Within r2SCAN with half a core hole, an O atom (neighbours In at 2.14 Å (which has 6 O), In at 2.21 Å (5 O), In at 2.27 Å (5 O), In at 2.36 Å (5 O); 1.92 Å from the defect) at an O vacancy (charge +2; the missing O was bonded to 2 In and 1 Zn; nearest metals In at 1.9 Å, Zn at 2.0 Å, In at 2.2 Å, In at 3.0 Å and In at 3.2 Å) in amorphous In-Zn mixed oxide with a molar In-to-Zn ratio of 5:1 (remark: such values missed their lab check; a learned potential made the glass; the structure isn't a minimum in HSE06) is found to have an O K-edge onset energy relative to that of the same atom in the defect-free cell of 0.07 eV and a ΔE_centroid (O K-edge XAS, relative to the same atom without the defect) of -0.63 eV.

Within HSE06, the Zr–F complex (Zr_{La}–F_{O}) in A-type La₂O₃ (charge +1, spin 1/2, on the O site with 6 La at a mean 2.73 Å, about C1 symmetry, nucleus: F with 5 La at 2.62 to 2.92 Å and 2 O at 2.95 to 3.00 Å, part of the defect, 3.32 Å from the atom with the most spin) is found to have a spin density integrated over the atom's Voronoi cell of 0.004 electrons and a local p-channel spin population (PAW-sphere projection) of 0.001 electrons.

Ca at the coincidence interface of Cu(111) with bcc Ta(110) (one solute atom per 0.78 nm², matched at 14:10 surface cells, rotated by 10.2°, Ta strained by 3.1% and -2.7%) was studied in RPBE (remark: the same calculation in r2SCAN missed its lab check; an idealized interface, with no sites tried inside the Ta; the conductor would break within itself first), where its Rice-Wang embrittlement energy per solute atom, signed negative for embrittlers and positive for cohesion enhancers, solute ending up on the Ta fracture surface equals -1.32 eV.

An ordered monolayer of the alkyne C10H18 (R-C≡CH → RCC* + ½ H2, R = octyl) on pristine Ir(111) (4.49 molecules/nm², 2 per cell) was studied in BEEF-vdW on rev-vdW-DF2 geometries (remark: not checked against measurements), where its work function of the unfunctionalized surface equals 5.72 eV.

The F–Ti complex (Fᵢ–Ti_{Hf}) in monoclinic HfO₂ [P2₁/c] (charge -2, spin 1/2, about C1 symmetry, nucleus: Hf with 7 O at 2.01 to 2.32 Å, 3.72 Å from the atom with the most spin) was studied in r2SCAN on HSE06 geometries (remark: hardly checked against measurements for such a metal; the isotropic part lacks core polarization), where its Hf-177 isotropic HFCC equals 10.5 MHz and its ¹⁷⁷Hf anisotropic hyperfine parameter b (A∥ = a + 2b) equals 0.50 MHz.

Within LAK on r2SCAN geometries, an O atom (bonded to 1 In and 3 Zn; 3.94 Å from the defect) at an O vacancy holding two H (charge +2; as one H on metal and a hydroxyl; the missing O was bonded to 2 In and 2 Zn; nearest metals Zn at 1.9 Å, In at 2.1 Å, Zn at 2.6 Å, In at 3.0 Å and In at 3.6 Å) in amorphous In-Zn oxide (In:Zn = 1:1) (remark: such values missed their lab check; a learned potential made the glass) is found to have an electric quadrupole coupling constant C_Q of the O-17 nucleus of -1.77 MHz.

the cleavage of the Sn–O bond by H₃PO₄ in water for the Sn(OH)₃-OSn(OH)₃ cluster model of SnO₂ (microsolvated by 6 extra waters, 1 mol/L etchant, metal binds the entering ligand first) was studied in ωB97M-V/SMD//B3LYP-D4 (remark: this method missed its lab check; the metal has fewer neighbors than in many solids, so may react far more easily than its film; the metal may hold too few waters; ωB97M-V's barriers on metals are below measured ones; forms with a further bridge, which can be much lower, were left out), where its gas-phase electronic energy term in the Gibbs free energy barrier ΔG‡ at 25 °C equals 77.9 kJ/mol, its implicit solvation term in ΔG‡ (25 °C) equals -1.7 kJ/mol, its ZPE contribution to ΔG‡ at 25 °C equals -7.7 kJ/mol, its thermal enthalpy contribution to the Gibbs free energy of activation at 25 °C equals 1.8 kJ/mol and its entropic contribution (−TΔS‡) to the Gibbs free energy of activation at 25 °C equals -5.6 kJ/mol.

Within LDA, rock salt AlN with P on 4.17% of the anion sites (Al₄₈P₂N₄₆ supercell, cell shape and volume relaxed to zero stress) (remark: not checked against measurements) is found to have an a-axis lattice constant of 4.064 angstrom.

Within r2SCAN+rVV10, the GaN(0001) surface with 3/4 ML OH and 1/4 ML H₂O atop Ga, after substitution of Cl for 8.6 OH per nm² (lateral cell area of 1.05 nm²) (remark: a rebuilt layer, which a real surface needn't reach; the polar slab has an unscreened field; the starting surface has a lower form) is found to have a broken back-bond count per simulation cell of 6.

Si-site P-doped Si₃Ge (P-4m2, P/(P+Si) = 1.04%, N_P = 3.8×10²⁰ cm⁻³) (ordered alloy, periodic neutral doping, site next to 4 Si atoms, host r2SCAN lattice (no dopant-induced strain), site symmetry -42m, without spin-orbit coupling) was studied in HSE06 on r2SCAN geometries (remark: this method missed its lab check; another form is close in energy, and other methods may prefer it), where its theoretical shift in bandgap energy from the undoped to the doped crystal (host-like band edges) equals -0.012 eV.

Within r2SCAN+rVV10, a surface Co atom (bonded to 9 Co, and to F of the adsorbate; level with the adsorbate-free surface's top heavy atom; one of 6 alike) beside the adsorbed product of the step WF5* → WF4* + F* (earlier: WF6 dissociates at its bond to F) on pristine Co(0001) (at a coverage of 1.19/nm²) (remark: the product may have lower forms) is found to have a smallest bond length d(Co–Co) of 2.39 angstrom, a maximum Co–Co bond length of 2.59 angstrom and a length of the Co-F bond to the adsorbed species of 2.01 angstrom.

Within ωB97X-D3(BJ), the transition state of the gas-phase protolysis Ti(CH3)Cl3 + (CH3)3CNH2 → Ti((CH3)3CNH)(CH3)Cl2 + HCl (singlet path) is found to have a d(Ti–Cl) of the breaking bond of 3.23 angstrom, a Mayer bond order of the breaking Ti–Cl bond of 0.21, a d(H–N) of the breaking bond of 1.42 angstrom, a Mayer bond order of the breaking H–N bond of 0.25, a distance between the Ti and N atoms of the bond being made of 1.94 angstrom and a Mayer bond order (MBO) of the Ti–N bond being formed of 0.88.

A Zn atom (bonded to 5 O; to 4 O without the defect; 3.57 Å from the defect) at an O vacancy (charge +2; the missing O was bonded to 1 Ga and 2 Zn; nearest metals Ga at 1.8 Å, Zn at 2.1 Å, Zn at 2.5 Å, Zn at 3.2 Å and Zn at 3.6 Å) in amorphous Ga-Zn mixed oxide with a molar Ga-to-Zn ratio of 1:5 was studied in LAK on r2SCAN geometries (remark: such values missed their lab check; a learned potential made the glass), where its ⁶⁷Zn NMR quadrupolar coupling parameter C_Q equals -24.0 MHz.

Within rev-vdW-DF2, SiBr2 adsorbed on Si-terminated NbSi2(10-12) precovered with 15.6 Si per nm² (1.53 nm² cell) (remark: the surface itself rearranges; an adsorbed state may be short-lived; the layer has a lower arrangement that the search missed; the layer is metastable) is found to have a minimum Si-Si bond length between adsorbate and surface of 2.33 angstrom and a r_max(Br–Si), adsorbate-internal bonds of 2.26 angstrom.

Within LAK on r2SCAN geometries, a Ga atom (bonded to 5 O at 1.84 to 2.05 Å) in amorphous oxide with a metal composition of In:Ga:Zn = 1:4:1 (defect-free, melt-quenched sample 6) (remark: such values missed their lab check; a learned potential made the glass) is found to have a gallium-71 quadrupolar coupling C_Q of -11.3 MHz.

O migration by the interstitial mechanism in NbN [P-6m2] was studied in RPBE on rescaled r2SCAN geometries (remark: not checked against measurements; a lower path may have been missed), where its migration energy for three-dimensional diffusion excluding zero-point energy equals 3.73 eV and its energy barrier to diffusion in 3D with zero-point vibrational energy from r2SCAN equals 3.67 eV.

inward diffusion of H at the N-terminated ε-TaN(10-11) surface (1.2 H atoms/nm², from its most stable site on the surface to that up to 2.15 Å deep) was studied in rev-vdW-DF2 (remark: not checked against measurements), where its energy barrier for the entire pathway, neglecting zero-point vibrational energy equals 1.35 eV, its change in the energy barrier on including zero-point energy equals 0.02 eV and its attempt frequency ν0 (T = 300 °C) equals 8.9e+12 s⁻¹.

Within r2SCAN on HSE06 geometries, P incorporated on the O sublattice in bixbyite In₂O₃ [Ia3̄] (charge +2, spin 1/2, about C1 symmetry, nucleus: In with 5 O at 2.11 to 2.23 Å and 1 P at 2.74 Å, 2.74 Å from the atom with the most spin) (remark: this charge is never the stable one) is found to have a ¹¹⁵In nuclear quadrupole coupling constant of 205 MHz and a spin density integrated over the atom's Voronoi cell of 0.042 electrons.

An ordered monolayer of the carboxylic acid C5H10O2 (R-COOH → RCOO* + ½ H2, R = butyl) on bare Cu(110) (3.72 molecules per nm², 1 per cell) was studied in r2SCAN+rVV10 on rev-vdW-DF2 geometries (remark: not checked against measurements; a thicker slab binds a little more weakly), where its reaction energy per molecule relative to the uncoated surface and gas-phase molecules (negative = favorable) equals -1.67 eV.

An O atom (bonded to 3 In and 1 Ga at 2.10 to 2.25 Å) in amorphous In-Ga mixed oxide with a molar In-to-Ga ratio of 3:1 (defect-free, melt-quenched sample 8) was studied in r2SCAN with semicore states (remark: such values missed their lab check; a learned potential made the glass), where its electric quadrupole coupling constant C_Q of the O-17 nucleus equals 1.92 MHz.

The etch step (*N)2(*NH)SiH + HF(g) + H2O(g) → (*N)2(*NH)SiF + H2(g) + H2O(g) (HF replacing H, with H2O as the proton's relay) on β-Si₃N₄(0001) with NH₂ and NH coverages of 6.0 and 6.0 nm⁻² (periodic slab with a lateral area of 1.50 nm²) was studied in rev-vdW-DF2//r2SCAN+rVV10 (remark: not checked against measurements), where its E(slab with both reactants co-adsorbed) − E(slab) − ΣE(isolated molecules) equals -1.33 eV.

W diffusion by exchange with a vacancy in Mo₃Al [Pm3̄n] (Mo-substitutional, in a pair with V_Mo, rich limits at Δμi = 0 or zero vacancy formation energy, whichever is reached first, without other compounds) was studied in PBEsol on r2SCAN geometries (remark: the same calculation in r2SCAN missed its lab check; diffusion in real samples may be far faster), where its diffusion activation energy at the equilibrium vacancy concentration under Mo-rich conditions equals 6.82 eV and its diffusion activation energy at the equilibrium vacancy concentration under Al-rich conditions equals 6.51 eV.

Within harmonic transition-state theory on rev-vdW-DF2, the reaction Al(Me-amd)Cl2* → Al(Me-amd)Cl* + Cl* on Al/Cu-terminated θ-CuAl2(101) (Me-amd: N,N'-dimethylacetamidinate) (remark: this method missed its lab check on barriers; an earlier saddle may be higher; no saddle was found on the path) is found to have a log10 of the forward rate constant in s⁻¹ at 200 °C of 12.9, a log10 of the forward rate constant in s⁻¹ at 300 °C of 13.1, a log10 of the forward rate constant in s⁻¹ at 400 °C of 13.1, a log10 kb (s⁻¹ per site, unit coverages) at 300 °C of 12.9 and a log10 of the reactive sticking coefficient at 300 °C of 0.0.

SiMe3Cl adsorbed on hydroxylated α-Al2O3(1-102), with 4.1 terminal OH and 4.1 bridging OH per nm² (adsorbed as the whole molecule, 0.82 per square nanometre) was studied in ωB97M-V//r2SCAN+rVV10 (remark: not checked against measurements; at best metastable, as a reacted form is lower in r2SCAN+rVV10), where its Ead (negative values indicate attraction to the surface) equals -0.62 eV.

Within RPBE on rescaled r2SCAN geometries, a freestanding 1.04 nm (111) film of AuAl₂ [Fm3̄m] (9 atomic layers, Al termination top and bottom, bulk-truncated d12(Al–Au) = 0.87 Å) is found to have a N(EF) of 0.514 states/(eV atom).

an N vacancy with added H near the interface of Si₃N₄ on the polar faces of Al₀.₂₅Ga₀.₇₅N (a-Si₃N₄/Al₀.₂₅Ga₀.₇₅N(0001̄) N-face, interface 2, 1.4 Å into the a-Si₃N₄) was studied in r2SCAN (remark: one site in one model; the passivant doesn't stay bonded at the defect; its depth differs with its charge; not checked against measurements), where its H binding energy Eb (free-atom reference, EF at the Al₀.₂₅Ga₀.₇₅N VBM, positive = bound) equals 5.28 eV and its Eb vs. free H atom (EF = Ev + Eg/2 in Al₀.₂₅Ga₀.₇₅N, > 0 if bound) equals 3.83 eV.

Within RPBE on r2SCAN geometries, dissolved Re in Ru2Al3 [I4/mmm] (rich limits set by the pure elements or spontaneous vacancies, ignoring other compounds) (remark: the same calculation in r2SCAN missed its lab check) is found to have an equilibrium activation energy Q for diffusion via Ru vacancies in the Ru-rich limit, measured from its lowest-energy site of 6.08 eV, an activation energy for Al-vacancy-mediated diffusion at equilibrium under Ru-rich conditions, referenced to the most stable site of 2.46 eV, an activation energy for Ru-vacancy-mediated diffusion at equilibrium under Al-rich conditions, referenced to the most stable site of 3.21 eV and an equilibrium activation energy Q for diffusion via Al vacancies in the Al-rich limit, measured from its lowest-energy site of 5.20 eV.

Within PBEsol (partly with r2SCAN force constants) + T-matrix and Boltzmann transport, Ir incorporated on the Al sublattice in wurtzite AlN (defect charge -1, spin moment 3 μB, concentration 1·10²⁰ cm⁻³, neglecting scattering by free electrons and holes) (remark: the same calculation in r2SCAN missed its lab check on dopants that give free carriers; leaves out scattering by the defect's spin or reorientation) is found to have an average phonon-defect relaxation rate 1/τ at 2 THz, mass mismatch only of 11 ns⁻¹, an average phonon-defect relaxation rate 1/τ at 3 THz, mass mismatch only of 250 ns⁻¹, an average phonon-defect relaxation rate 1/τ at 4 THz, mass mismatch only of 390 ns⁻¹, an average phonon-defect relaxation rate 1/τ at 6 THz, mass mismatch only of 70 ns⁻¹, an average phonon-defect relaxation rate 1/τ at 8 THz, mass mismatch only of 65 ns⁻¹ and an average phonon-defect relaxation rate 1/τ at 12 THz, mass mismatch only of 73 ns⁻¹.

the reaction of SiHCl₂F with HF to form SiCl₂F₂ and H₂ in the gas phase was studied in r2SCAN-D4//ωB97X-D3(BJ) (remark: the same calculation in ωB97M-V missed its lab check on activation energies), where its ΔH‡(298 K) relative to separated reactants on the singlet surface equals 110.8 kJ/mol.

An O vacancy (charge 0; 7.6 Å into the amorphous SiO2 from the interface; nearest its centre are Si at 1.4 Å, Si at 1.4 Å and O at 2.3 Å) in a stack of a-SiO₂/ML-MoS₂ was studied in PBEsol on HSE06+D3(BJ) geometries (remark: atoms' shifts narrowly missed their lab check; one small model of the interface), where its defect-induced initial-state ΔEB(O 1s) for one atom at a distance of 2.7 Å from the defect center equals -0.07 eV, its defect-induced initial-state ΔEB(Si 2p) for one atom at a distance of 3.0 Å from the defect center equals 0.06 eV, its mean defect-induced chemical shift of the oxygen 1s binding energy (initial state, 2 atoms at 3.1 Å from the defect centre) equals 0.11 eV, its defect-induced initial-state ΔEB(Si 2p) for one atom at a distance of 3.3 Å from the defect center equals 0.00 eV, its defect-induced initial-state ΔEB(O 1s) for one atom at a distance of 3.7 Å from the defect center equals -0.07 eV and its defect-induced initial-state ΔEB(Si 2p) for one atom at a distance of 3.8 Å from the defect center equals 0.02 eV.

Within HSE06, an O vacancy in the interfacial region of orthorhombic HfO₂(100) on amorphous SiO₂ (site in the amorphous SiO₂ film, 3.0 Å off interface 1, CN = 2 (Si)) (remark: one site in one model; a metastable level; this method missed its lab check; includes rebonding) is found to have an unrelaxed +1 → +2 transition level above the valence band of orthorhombic HfO₂ of 0.46 eV, a reorganisation energy released in charge state +2 after vertical charge transition from +1 of 2.28 eV and a mass-weighted structural difference between the equilibrium geometries in charge states +2 and +1 of 8.6 amu^½ Å.

splitting of chemisorbed HCHO into adsorbed HCO and a hydrogen adatom on Al-terminated NiAl(100) was studied in optB88-vdW//rev-vdW-DF2 (remark: not checked against measurements), where its reaction energy at infinite separation of the adsorbed species equals -0.35 eV.